Calculated properties

Calculations on La,Ta co-doped antipolar orthorhombic Pbca Hf0.5Zr0.5O2 with 6.25% La and 6.25% Ta on the cation sites (in-plane lattice fixed to the polar phase's (001) plane at 0% biaxial strain, most stable orientation of this phase, one Hf14Zr14La2Ta2O64 special quasirandom structure) with r²SCAN+rVV10 (remark: not checked against measurements) yield a shortest axis of the pseudocubic unit cell of 5.050 Å, an intermediate pseudo-cubic cell parameter of 5.079 Å and a maximum pseudocubic lattice parameter of 5.272 Å.
Calculations on monoclinic Hf0.5Zr0.5O2, space group P21/c, anion-doped with nitrogen (3.12% of anion sites) and containing 1.56% compensating oxygen vacancies (in-plane lattice fixed to the polar phase's (111) plane at -2% biaxial strain, most stable orientation of this phase, one Hf16Zr16O61N2 special quasirandom structure) with DFT (r2SCAN) (remark: not checked against measurements; the monoclinic phase is strongly distorted) yield a shortest axis of the pseudocubic unit cell of 5.065 Å, an intermediate pseudo-cubic cell parameter of 5.172 Å and a maximum pseudocubic lattice parameter of 5.367 Å.